Cs<sub>2</sub>AgCuBr<sub>3</sub>Cl<sub>3</sub> (Fmm2, no. 42) by r²SCAN => Cs<sub>2</sub>AgCuBr<sub>6</sub>–Cs<sub>2</sub>AgCuCl<sub>6</sub> mixing energy (I4/mmm endmembers as reference) 3.128 meV per atom
LaRhNiSnSb (P4/nmm, no. 129), (100)-oriented surface, 8.8 Å thick film by r²SCAN => work function 3.98 eV
K<sub>2</sub>Se<sub>5</sub> (C2/m, no. 12), (010)-oriented surface, 12.4 Å thick film by HSE12s => E<sub>vac</sub> − E<sub>VBM</sub> 4.84 eV
NiCu<sub>2</sub>Al (P4/mmm, no. 123) by r²SCAN => unit cell dimension a 3.539 angstrom, lattice parameter c 3.711 angstrom
Sn<sub>6</sub>Ge<sub>3</sub>Si (Cm, no. 8), neutral Sn vacancy defect (site 2 of 6), 30-atom supercell by r²SCAN => mean radial displacement of the defect's first coordination shell (positive outward) -0.504 angstrom, greatest distance moved by any host atom 0.597 angstrom
Pt<sub>7</sub>Cu (Fm-3m, no. 225), Ti dopant on a Pt site (next to 2 Cu and 10 Pt), 1/28 substitution by HSE06 => substitution energy -3.96 eV
Hf<sub>6</sub>GaSb<sub>2</sub> (P-62m, no. 189), As dopant on a Sb site, 1/6 substitution by PBEsol => near-Fermi-level density of states (DOS, window half-width ≈ 0.4 eV) 0.389 states/eV per atom
Cs<sub>2</sub>CdAsH (P2<sub>1</sub>/m, no. 11) by r²SCAN => direction-averaged hole mass m<sub>h</sub> (harmonic mean) 2.988 m_e
1T-TiTe<sub>2</sub> (P-3m1, no. 164), two-dimensional structure, 1L nanosheet by LDA => cleavage energy 0.33 J m⁻²
In<sub>2</sub>Ga<sub>2</sub>N<sub>3</sub>As (R3m, no. 160), (11-20)-oriented surface, 5.3 Å thick film by r²SCAN+D3(BJ)-ATM => E<sub>vac</sub> − E<sub>VBM</sub> 5.14 eV
Sc<sub>2</sub>Ir (Fd-3m, no. 227), Ru dopant on an Ir site, 1/8 substitution by HSE06 => substitution energy 1.23 eV
Sb<sub>5</sub>Se<sub>5</sub>S<sub>2</sub> (C2/m, no. 12), (100)-oriented surface, 13.1 Å thick film by r²SCAN => near-Fermi-level density of states (DOS, window half-width ≈ 0.2 eV) 0.195 states/eV per atom
SrHfV<sub>2</sub>O<sub>8</sub> (P-3m1, no. 164), neutral O vacancy defect (1-fold site), 36-atom supercell by r²SCAN => mean radial displacement of the defect's first coordination shell (positive outward) 0.225 angstrom, greatest distance moved by any host atom 0.362 angstrom
CsHf2Br9 (P2/c), Se substituting for Br (site 2 of 5), 1 in 36 by PBEsol => net μ<sub>spin</sub> per cell 1 Bohr magnetons, largest on-site spin moment 0.530 Bohr magnetons
Ca3Mg4Ge4 (C2/m), Al substituting for Ge (6-fold site), 1 in 12 by optB88-vdW => near-Fermi-level density of states (DOS, window half-width ≈ 0.4 eV) 0.206 states/eV per atom
K<sub>4</sub>Ba<sub>4</sub>Hg<sub>4</sub>BiSb<sub>3</sub> (P-43m, no. 215) by SevenNet-l3i5 (machine-learned potential) => ΔE<sub>f</sub> -0.63 eV atom⁻¹
LaRhPdP2 (P4/nmm), (100) surface, 6.3 Å film by PBEsol => surface formation energy 1.38 J m⁻²
HgMoNiIr (I4/mmm, no. 139) by PET-OMat-S (machine-learned potential) => ΔE<sub>f</sub> 0.07 eV atom⁻¹
NaInGe (F-43m) by LDA => near-Fermi-level density of states (DOS, window half-width ≈ 0.4 eV) 0.099 states/eV per atom
CaIrGa<sub>3</sub> (I4mm, no. 107), neutral Ga vacancy defect (8-fold site), supercell size: 25 atoms, reference: pure elements by HSE06 (remark: doubtful: it includes the strain energy of another functional's geometry) => formation energy 1.35 eV
Ag<sub>2</sub>GeSbS<sub>4</sub> (Pmn2<sub>1</sub>, no. 31) by r²SCAN => near-Fermi-level density of states (DOS, window half-width ≈ 0.4 eV) 0.115 states/eV per atom
AgInSTe (I2<sub>1</sub>2<sub>1</sub>2<sub>1</sub>, no. 24), Al dopant on an In site, 1/8 substitution by PBE0 => computed maximum bandgap in the neighbourhood of the Fermi energy 1.897 eV, computed energy gap between occupied and unoccupied states 1.897 eV
Cu3Au-type Ni<sub>3</sub>Sn, Ta dopant on a Sn site, 1/8 substitution by r²SCAN => near-Fermi-level density of states (DOS, window half-width ≈ 0.4 eV) 0.595 states/eV per atom
Mg<sub>2</sub>RuPt<sub>9</sub> (P4/mmm, no. 123), Pd dopant on a Ru site, 1/4 substitution by r²SCAN+SOC => near-Fermi-level density of states (DOS, window half-width ≈ 0.4 eV) 0.881 states/eV per atom